Calculated properties

| Crystal | Space group | Method | Result |
|---|---|---|---|
| rhombohedral Au₆RhBa₁₂ | R-3, No. 148 | DFT (r2SCAN) | stiffness coefficient c11 29.8 GPa; stiffness coefficient c12 15.2 GPa; stiffness coefficient c13 16.3 GPa; stiffness coefficient c33 30.1 GPa; stiffness coefficient c44 10.5 GPa; stiffness coefficient c14 -1.3 GPa |
| monoclinic Mn₁₀LaSi₂ | C2, No. 5 | DFT (r2SCAN) | stiffness coefficient c11 145 GPa; stiffness coefficient c12 23.2 GPa; stiffness coefficient c13 45.3 GPa; stiffness coefficient c22 124 GPa; stiffness coefficient c23 27.8 GPa; stiffness coefficient c33 138 GPa |
| trigonal Cu₂ScCaSi₂ | P-3m1, No. 164 | DFT (r2SCAN) | stiffness coefficient c11 204 GPa; stiffness coefficient c12 38.0 GPa; stiffness coefficient c13 53.5 GPa; stiffness coefficient c33 95.4 GPa; stiffness coefficient c44 44.6 GPa; stiffness coefficient c14 7.0 GPa |
| orthorhombic Al₂Ba | Imma, No. 74 | DFT (r2SCAN) | stiffness coefficient c11 80.6 GPa; stiffness coefficient c12 17.9 GPa; stiffness coefficient c13 17.2 GPa; stiffness coefficient c22 95.0 GPa; stiffness coefficient c23 29.1 GPa; stiffness coefficient c33 49.6 GPa |
| orthorhombic SrBa₂O₃ | Immm, No. 71 | DFT (r2SCAN) | stiffness coefficient c44 38.9 GPa; stiffness coefficient c55 46.5 GPa; stiffness coefficient c66 39.5 GPa |
| monoclinic GaBa₈N₂ | C2/m, No. 12 | r²SCAN+rVV10 | stiffness coefficient c11 7.6 GPa; stiffness coefficient c12 6.9 GPa; stiffness coefficient c13 2.5 GPa; stiffness coefficient c22 9.2 GPa; stiffness coefficient c23 5.4 GPa; stiffness coefficient c33 8.8 GPa |
| orthorhombic GaCoPr | Pnma, No. 62 | DFT (r2SCAN) | stiffness coefficient c44 44.6 GPa; stiffness coefficient c55 46.7 GPa; stiffness coefficient c66 46.5 GPa |
| tetragonal ZnNi₆Nb | P4/mmm, No. 123 | DFT (r2SCAN) | stiffness coefficient c11 296 GPa; stiffness coefficient c12 164 GPa; stiffness coefficient c13 178 GPa; stiffness coefficient c33 276 GPa; stiffness coefficient c44 137 GPa; stiffness coefficient c66 122 GPa |
| monoclinic PtPd₄Ta₂ | C2/m, No. 12 | DFT (r2SCAN) | stiffness coefficient c11 348 GPa; stiffness coefficient c12 197 GPa; stiffness coefficient c13 156 GPa; stiffness coefficient c22 318 GPa; stiffness coefficient c23 227 GPa; stiffness coefficient c33 305 GPa |
| FeCo2Pt6 | Fmmm | DFT (r2SCAN) | stiffness coefficient c11 323 GPa; stiffness coefficient c12 176 GPa; stiffness coefficient c13 222 GPa; stiffness coefficient c22 327 GPa; stiffness coefficient c23 175 GPa; stiffness coefficient c33 325 GPa |
| hexagonal In₂PdMg₃La₃ | P-62m, No. 189 | DFT (r2SCAN) | stiffness coefficient c11 73.5 GPa; stiffness coefficient c12 30.9 GPa; stiffness coefficient c13 45.1 GPa; stiffness coefficient c33 75.9 GPa; stiffness coefficient c44 35.3 GPa |
| Sc6Ge2BiSe3 | C2/m | DFT (r2SCAN) | stiffness coefficient c44 65.4 GPa; stiffness coefficient c55 43.7 GPa; stiffness coefficient c66 42.7 GPa; stiffness coefficient c15 8.4 GPa; stiffness coefficient c25 -4.5 GPa; stiffness coefficient c35 -5.2 GPa |
| K4P2S6·4H2O | P21/c | DFT (r2SCAN) | stiffness coefficient c44 11.1 GPa; stiffness coefficient c55 11.8 GPa; stiffness coefficient c66 9.5 GPa; stiffness coefficient c15 -2.0 GPa; stiffness coefficient c25 4.1 GPa; stiffness coefficient c35 -0.4 GPa |
| cubic Ir₂TiMg | Fm-3m, No. 225 | DFT (r2SCAN) | stiffness coefficient c11 372 GPa; stiffness coefficient c12 137 GPa; stiffness coefficient c44 133 GPa |
| orthorhombic PdBa₄Si₃ | Pmm2, No. 25 | DFT (r2SCAN) | stiffness coefficient c44 16.4 GPa; stiffness coefficient c55 7.9 GPa; stiffness coefficient c66 18.3 GPa |
| PdAg2Zn9 | P-1 | DFT (r2SCAN) | stiffness coefficient c11 172 GPa; stiffness coefficient c12 81.1 GPa; stiffness coefficient c13 70.9 GPa; stiffness coefficient c22 152 GPa; stiffness coefficient c23 84.6 GPa; stiffness coefficient c33 185 GPa |
| tetragonal Rh₂LaB₂ | I4/mmm, No. 139 | DFT (r2SCAN) | stiffness coefficient c11 290 GPa; stiffness coefficient c12 131 GPa; stiffness coefficient c13 63.7 GPa; stiffness coefficient c33 170 GPa; stiffness coefficient c44 54.4 GPa; stiffness coefficient c66 155 GPa |
| monoclinic WMg₂CuO₆ | P2₁/c, No. 14 | DFT (r2SCAN) | stiffness coefficient c11 262 GPa; stiffness coefficient c12 131 GPa; stiffness coefficient c13 68.4 GPa; stiffness coefficient c22 342 GPa; stiffness coefficient c23 103 GPa; stiffness coefficient c33 121 GPa |
| monoclinic Cu₃Ag₂F₈ | C2/m, No. 12 | DFT (r2SCAN) | stiffness coefficient c44 4.3 GPa; stiffness coefficient c55 10.6 GPa; stiffness coefficient c66 5.4 GPa; stiffness coefficient c15 -13.5 GPa; stiffness coefficient c25 -6.2 GPa; stiffness coefficient c35 -7.7 GPa |
| monoclinic Na₂SiO₂(OH)₂·5H₂O | P2₁, No. 4 | r²SCAN+rVV10 | stiffness coefficient c46 1.5 GPa |
| FeSiP6 | C2/m | DFT (r2SCAN) | stiffness coefficient c44 85.8 GPa; stiffness coefficient c55 118 GPa; stiffness coefficient c66 105 GPa; stiffness coefficient c15 13.4 GPa; stiffness coefficient c25 -0.7 GPa; stiffness coefficient c35 -13.8 GPa |
| hexagonal AuKTe | P6₃/mmc, No. 194 | r²SCAN+rVV10 | stiffness coefficient c11 96.3 GPa; stiffness coefficient c12 51.7 GPa; stiffness coefficient c13 13.0 GPa; stiffness coefficient c33 30.0 GPa; stiffness coefficient c44 13.7 GPa |
| hexagonal Nb₃Bi₂S₆ | P6₃/mcm, No. 193 | DFT (r2SCAN) | stiffness coefficient c11 147 GPa; stiffness coefficient c12 47.7 GPa; stiffness coefficient c13 25.9 GPa; stiffness coefficient c33 160 GPa; stiffness coefficient c44 8.3 GPa |
| orthorhombic AlZn₃Hf₂ | Pmm2, No. 25 | DFT (r2SCAN) | stiffness coefficient c11 201 GPa; stiffness coefficient c12 79.5 GPa; stiffness coefficient c13 78.5 GPa; stiffness coefficient c22 238 GPa; stiffness coefficient c23 59.0 GPa; stiffness coefficient c33 241 GPa |